Computed values

Compound  Case  Functional  Remark  N(E) within ~0.4 eV of E_F [states/eV per atom]
SnSb3Te6  ultrathin sheet  BEEF-vdW  doubtful  0.373